Simulation summary

| Formula | Symmetry | Case | Method | Remark | Result |
|---|---|---|---|---|---|
| 4H-CSi | - | magnesium–silicon complex (Mg_Si–Si_C), ground-state configuration in each charge state | DD-r2SCAN | not checked against measurements | Ω_rel for q = -1 with EF at the valence-band maximum 20.2 Å3; Ω_rel for q = -1 with EF at the conduction-band minimum 19.7 Å3; strain derivative of the defect formation energy, dE_f/dε, for biaxial tension in the (001) plane, q = -1, EF at the VBM -687 meV/%; strain coefficient of the formation energy for uniaxial stress along [100], tension positive, charge state q = -1, EF = VBM -274 meV/% |
| wurtzite AlN | P63mc | Mg on Al's site next to a vacancy of Al, charge 0, spin 1, about Cs symmetry, nucleus: Mg with 4 N at 2.01 to 2.06 Å, part of the defect, 3.11 Å from the atom with the most spin | DFT-HSE06 | the ground state is unsure; may be spin-contaminated | ²⁵Mg nuclear quadrupole coupling constant 5.68 MHz; quadrupolar asymmetry parameter ηQ 0.38; Voronoi spin population of the atom -0.002 electrons; s-orbital spin population in the atom's PAW sphere 0.001 electrons; l = 1 component of the spin population in the atom's PAW sphere 0.001 electrons; Nd↑ − Nd↓ in the atom's PAW sphere -0.002 electrons |